Compound  Symmetry  Method  Density of states within about 0.2 eV of the Fermi energy [states/eV per atom]  Mean carrier speed at the Fermi energy [10⁵ m/s]  Modulus of rigidity (Hill average) [GPa]  Young's modulus (Voigt–Reuss–Hill average) [GPa]  Elastic stiffness c11 [GPa]  Elastic stiffness c12 [GPa]
cubic PdAlSn  F-43m  HSE03  0.285  11.79  32.81  89.11  140.9  86.40